crystal; symmetry; method; average distance d_avg from Ta to the 8 nearest atoms [Å]
orthorhombic TaTi₂Ni₆Al₃; Immm; r2SCAN meta-GGA; 2.550
Ta4NbBi; Amm2; r2SCAN meta-GGA; 2.909
orthorhombic TaNb₃Mo₃Pt; Pmmm; r2SCAN meta-GGA; 2.812